Simulation summary

Task: estimate the HSE06 result for TiTaIn2 in P4/mmm.
Answer: N(E) within ~0.2 eV of EF 0.390 states/eV per atom

Task: estimate the MS-PBEl result for CuPtZr4 in I422, tetragonal.
Answer: N(E) within ~0.2 eV of EF 1.082 states/eV per atom

Q: What does LDA give for NiPSe3 in C2/m (remark: not the ground state)?
A: The N(E) within ~0.2 eV of EF is 0.735 states/eV per atom, the degree of spin polarisation around EF is -3.29 % and the maximum spin magnetic moment on a single atom is 0.366 μB.

Task: estimate the LDA result for Mo5W2Nb in I4/mmm, tetragonal.
Answer: N(E) within ~0.2 eV of EF 0.540 states/eV per atom

Task: estimate the r2SCAN result for Au2ScSb in P4/mmm, tetragonal.
Answer: N(E) within ~0.2 eV of EF 0.369 states/eV per atom, Fermi-surface average of vF 6.218 10⁵ m/s, polarization-averaged intraband plasma energy 5.086 eV, ħω_p,ab 5.230 eV, free-carrier plasma energy in the c direction 4.787 eV and direction-averaged ρλ 14.66 10⁻¹⁶ Ω m²

Q: What does WC give for Sn2AsTe in R-3m, rhombohedral?
A: The N(E) within ~0.2 eV of EF is 0.566 states/eV per atom.

Q: What does PBEsol give for IrRhZnGa in F-43m?
A: The N(E) within ~0.2 eV of EF is 0.248 states/eV per atom, the Fermi-surface average of vF is 9.009 10⁵ m/s, the shear modulus (VRH average) is 100.4 GPa, the isotropic Young's modulus in the Voigt–Reuss–Hill (VRH) scheme is 262.9 GPa, the elastic stiffness coefficient c11 is 336.0 GPa and the elastic stiffness coefficient c12 is 175.7 GPa.

Task: estimate the LAK result for ordered TiIn0.5Al0.5 in P4/mmm, tetragonal.
Answer: N(E) within ~0.2 eV of EF 0.756 states/eV per atom and Fermi-surface average of vF 3.364 10⁵ m/s